DFT results

We ran DFT-LDA on PdCr2Te4 (I41/amd) and found that its density of states N(E) averaged over approximately EF ± 0.4 eV is 0.536 states/eV per atom, its electron spin polarization in an energy window around EF is 21.66 % and its largest local magnetic moment (spin contribution) is 2.997 Bohr magnetons.

When rhombohedral intermetallic Mn₂Al₅ (R3̄m, rhombohedral) is calculated with r2SCAN meta-GGA, the density of states N(E) averaged over approximately EF ± 0.4 eV is 0.391 states/eV per atom.

When Cr substituting for Pt in fluorite-type PtSn2 (Fm-3m) (1 in 8) is calculated with r2SCAN meta-GGA, the density of states N(E) averaged over approximately EF ± 0.4 eV is 0.302 states/eV per atom, the total spin moment ms of the cell is 3.342 Bohr magnetons and the largest local magnetic moment (spin contribution) is 3.278 Bohr magnetons.

When a Ru dopant on a Co site (RuCo) in orthorhombic intermetallic Fe₆CoPt (Pmmm, orthorhombic) (1 in every 4 substituted) is calculated with WC, the density of states N(E) averaged over approximately EF ± 0.4 eV is 0.832 states/eV per atom, the electron spin polarization in an energy window around EF is -32.43 %, the total spin moment ms of the cell is 72.25 Bohr magnetons and the largest local magnetic moment (spin contribution) is 2.799 Bohr magnetons.